DFT results

Compound, Symmetry, Case, Method, Volume [Å^3/atom]
AgGaSeTe, No. 24, -, DFT (PBEsol), 27.0
Sb3GaN4, No. 156, -, HISS, 15.0
Nb2CrMn, No. 225, +2% uniaxial strain along [001], DFT (PBEsol), 14.3
CdAl4P4Te, No. 160, -2% uniaxial strain along [11-20], DFT (r2SCAN), 22.5